Calculated properties

Task: estimate the PET-OMat-S (machine-learned potential) result for orthorhombic AlNiAuMn [Pmmm] (remark: not the ground state; without LO-TO splitting).
Answer: top zone-centre optical mode 308 cm-1